First-principles data

crystal; symmetry; case; method; remark; net spin magnetisation per cell [Bohr magnetons]; largest local spin magnetic moment μ_spin [Bohr magnetons]
orthorhombic B4NP3; No. 25; neutral lithium interstitial, 32-atom supercell; PBE+D3; doubtful; 0.000; 0.000